Mg₃Cd₃S₄Se₂ [#156], on the lattice of Mg3Zn3S4Se2 by HSE06 hybrid DFT => computed minimum direct energy gap 2.662 eV, hole conductivity effective mass (directional harmonic mean) 0.499 m_e
Al₄TeSe₂S [#156] by HSE06@PBE => computed minimum direct energy gap 2.029 eV
CaIrO3-type MgSiO₃, +2.4% uniaxial strain along [100] by r2SCAN meta-GGA => computed minimum direct energy gap 5.653 eV; vs experimental value: unstrained MgSiO3 (enstatite, Pbca): band gap = 8.8 eV (300 K, normal-incidence specular reflectance)
Ag2CdS2 [P21/c] by HSE06 hybrid DFT => computed minimum direct energy gap 1.185 eV
Rb₄AgH₅ [#166] by HSE06 hybrid DFT => computed minimum direct energy gap 2.618 eV
RbLaS2 [R-3m] by DFT (PBEsol) => computed minimum direct energy gap 2.709 eV
BaLa₂O₄ [#63], +1.5% uniaxial strain along [100], other dimensions held by HSE06 hybrid DFT => computed minimum direct energy gap 3.963 eV
CaN₆ [#70] by B3PW91 => computed minimum direct energy gap 5.123 eV
TiPtPb [#216] by DFT (PBEsol) (remark: doubtful: two programs disagree under PBEsol) => computed minimum direct energy gap 1.376 eV
RuP₄ [#20], on the lattice of FeP4 by HSE06 hybrid DFT => computed minimum direct energy gap 1.936 eV, hole conductivity effective mass (directional harmonic mean) 0.327 m_e; vs experimental value: unstrained RuP4 (r, CdP4 type, P21/c): band gap = 0.38 eV (powder, 300 to 500 K, thermal gap, twice the resistivity activation energy, resistivity vs temperature)
wadsleyite (Mg₂SiO₄) by r2SCAN+rVV10 => computed minimum direct energy gap 5.534 eV; vs experimental value: Mg2SiO4 (forsterite, Pnma): band gap = 8.7 eV (300 K, normal-incidence specular reflectance)
RbLaSe₂ [#166] by HSE06 hybrid DFT => computed minimum direct energy gap 3.420 eV, hole conductivity effective mass (directional harmonic mean) 0.587 m_e